{"formula": "gas-phase DEA channel (LiI)2 + e⁻ → LiI⁻ + LiI", "xc": "PBE0-D3(BJ)//ωB97X-D3(BJ)", "remark": "not checked against measurements", "thermochemical threshold energy at 0 K [eV]": 1.13}
{"formula": "gas-phase DEA channel Cr(PF3)2 + e⁻ → Cr(PF3)⁻ + PF3", "xc": "B2GP-PLYP-D3(BJ)//ωB97X-D3(BJ)", "remark": "not checked against measurements; spin-contaminated", "thermochemical threshold energy at 0 K [eV]": -0.40}
{"formula": "gas-phase ion-pair formation e⁻ + Sn(CH2SiMe3)Cl3 → Sn(CH2SiMe3)Cl2⁺ + Cl⁻ + e⁻", "xc": "ωB97M-V//ωB97X-D3(BJ)", "remark": "not checked against measurements", "thermochemical threshold energy at 0 K [eV]": 7.50}
{"formula": "gas-phase dissociative electron attachment e⁻ + TeH(SMe) → Te(SMe)⁻ + H", "xc": "B2GP-PLYP-D3(BJ)//ωB97X-D3(BJ)", "remark": "not checked against measurements", "thermochemical threshold energy at 0 K [eV]": 0.56}
{"formula": "gas-phase dissociative ionization e⁻ + InMe(OMe) → In(OMe)⁺ + CH3 + 2 e⁻", "xc": "B2GP-PLYP-D3(BJ)//ωB97X-D3(BJ)", "remark": "not checked against measurements", "thermochemical threshold energy at 0 K [eV]": 8.88}
{"formula": "the gas-phase dissociative ionization e⁻ + ZrCpMe → ZrMe⁺ + Cp + 2 e⁻", "xc": "PBE0-D3(BJ)//ωB97X-D3(BJ)", "remark": "not checked against measurements", "thermochemical threshold energy at 0 K [eV]": 10.70}
{"formula": "gas-phase dissociative ionization e⁻ + AlMeI → AlMe + I⁺ + 2 e⁻", "xc": "B2GP-PLYP-D3(BJ)//ωB97X-D3(BJ)", "remark": "not checked against measurements", "thermochemical threshold energy at 0 K [eV]": 12.49}
{"formula": "gas-phase ion-pair formation e⁻ + Mo(EtCp)(CO)2(NO) → Mo(EtCp)(CO)(NO)⁻ + CO⁺ + e⁻", "xc": "B2GP-PLYP-D3(BJ)//ωB97X-D3(BJ)", "remark": "not checked against measurements; spin-contaminated", "thermochemical threshold energy at 0 K [eV]": 15.36}
{"formula": "dissociative ionization of gas-phase TeOF by electron impact to give TeF⁺ + O + 2e⁻", "xc": "ωB97M-V//ωB97X-D3(BJ)", "remark": "not checked against measurements", "thermochemical threshold energy at 0 K [eV]": 12.94}
{"formula": "gas-phase ion-pair formation e⁻ + HfCl3(OPh) → HfCl2(OPh)⁺ + Cl⁻ + e⁻", "xc": "PBE0-D3(BJ)//ωB97X-D3(BJ)", "remark": "not checked against measurements", "thermochemical threshold energy at 0 K [eV]": 8.81}
{"formula": "gas-phase dissociative ionization e⁻ + AlH(NMe2)2 → Al(NMe2)2 + H⁺ + 2 e⁻", "xc": "ωB97M-V//ωB97X-D3(BJ)", "remark": "not checked against measurements", "thermochemical threshold energy at 0 K [eV]": 17.27}
{"formula": "gas-phase ion-pair formation e⁻ + Te(vinyl)2 → Te(vinyl)⁻ + C2H3⁺ + e⁻", "xc": "r2SCAN-D4//ωB97X-D3(BJ)", "remark": "not checked against measurements", "thermochemical threshold energy at 0 K [eV]": 9.27}
{"formula": "gas-phase DEA channel Si2H3 + e⁻ → SiH2⁻ + SiH", "case": "parent molecule: disilenyl radical", "xc": "B2GP-PLYP-D3(BJ)//ωB97X-D3(BJ)", "remark": "not checked against measurements", "thermochemical threshold energy at 0 K [eV]": 1.43}
{"formula": "the gas-phase ion-pair formation e⁻ + dmbd → CH3C(CH2)C(CH)CH3⁺ (rearranged) + H⁻ + e⁻", "case": "parent molecule: 2,3-dimethyl-1,3-butadiene", "xc": "B2GP-PLYP-D3(BJ)//ωB97X-D3(BJ)", "remark": "not checked against measurements", "thermochemical threshold energy at 0 K [eV]": 10.35}
{"formula": "dissociative electron attachment to gas-phase HfHF2 yielding HfF2⁻ + H", "xc": "r2SCAN-D4//ωB97X-D3(BJ)", "remark": "not checked against measurements", "thermochemical threshold energy at 0 K [eV]": 2.28}
{"formula": "dissociative electron attachment to gas-phase BaI2 yielding BaI⁻ + I", "xc": "PBE0-D3(BJ)//ωB97X-D3(BJ)", "remark": "not checked against measurements", "thermochemical threshold energy at 0 K [eV]": 2.72}
{"formula": "electron-attachment-induced cleavage of vapor-phase CHClBr2 into neutral CHBr2 and the atomic chlorine anion", "xc": "r2SCAN-D4//ωB97X-D3(BJ)", "remark": "not checked against measurements", "thermochemical threshold energy at 0 K [eV]": -0.55}
{"formula": "gas-phase dissociative ionization e⁻ + MoCl3(OMe) → MoCl3⁺ + OCH3 + 2 e⁻", "xc": "r2SCAN-D4//ωB97X-D3(BJ)", "remark": "not checked against measurements", "thermochemical threshold energy at 0 K [eV]": 12.09}
{"formula": "gas-phase ion-pair formation e⁻ + GaMe2(NMe3) → GaMe(NMe3)⁺ + CH3⁻ + e⁻", "xc": "PBE0-D3(BJ)//ωB97X-D3(BJ)", "remark": "not checked against measurements", "thermochemical threshold energy at 0 K [eV]": 8.03}
{"formula": "gas-phase dissociative ionization e⁻ + ZnCp → Zn + Cp⁺ + 2 e⁻", "xc": "B2GP-PLYP-D3(BJ)//ωB97X-D3(BJ)", "remark": "not checked against measurements", "thermochemical threshold energy at 0 K [eV]": 8.92}
{"formula": "gas-phase dissociative ionization e⁻ + SiCpMe3 → SiCpMe2 + CH3⁺ + 2 e⁻", "xc": "r2SCAN-D4//ωB97X-D3(BJ)", "remark": "not checked against measurements", "thermochemical threshold energy at 0 K [eV]": 13.75}
{"formula": "electron-attachment-induced cleavage of vapor-phase SeO2(OH)2 into neutral SeO(OH)2 and the atomic oxygen anion", "xc": "CCSD(T)//ωB97X-D3(BJ)", "remark": "not checked against measurements", "thermochemical threshold energy at 0 K [eV]": 1.19}
{"formula": "gas-phase ion-pair formation e⁻ + GaCl3(thf) → GaCl2(thf)⁺ + Cl⁻ + e⁻", "case": "thf: tetrahydrofuran", "xc": "B2GP-PLYP-D3(BJ)//ωB97X-D3(BJ)", "remark": "not checked against measurements", "thermochemical threshold energy at 0 K [eV]": 7.23}
{"formula": "the gas-phase dissociative electron attachment e⁻ + YCl3(OH2) → YCl2(OH2) + Cl⁻", "xc": "CCSD(T)//ωB97X-D3(BJ)", "remark": "not checked against measurements", "thermochemical threshold energy at 0 K [eV]": 2.08}